hexagonal intermetallic CaMg6La [No. 187] / BEEF-vdW / atomic volume 27.5 Å³/atom
triclinic ordered Si0.375Ge0.625O2 [No. 1], 3 GPa / PBEsol / atomic volume 12.1 Å³/atom